Calculations on polar Pca2₁ Hf0.5Zr0.5O2 containing Ga on 12.5% of cation sites together with compensating O-site vacancies on 3.12% of O sites (in-plane lattice fixed to the polar phase's (111) plane at -2% biaxial strain, most stable orientation of this phase, one Hf14Zr14Ga4O62 special quasirandom structure) with r²SCAN+rVV10 (remark: not checked against measurements; the monoclinic phase is strongly distorted; the best-oriented polar phase is strongly distorted) yield an energy relative to the monoclinic film of 8.6 meV per formula unit.
With r²SCAN ΔSCF on r²SCAN+rVV10 geometries, we obtain for a Cl atom (bonded to Mo, and to Pt of the surface; Cl-Mo 2.37 Å, Cl-surface Pt 2.53 Å) of intact adsorbed MoO2Cl2 on bare Pt(111) (coverage 0.94 per nm²) (remark: its lab check passed, but had no case like this; partly dissociated, with a bond stretched by over 18%) a core-level Cl 2p3/2 binding energy (from the Fermi level, calibrated to one measured line) of 198.15 eV.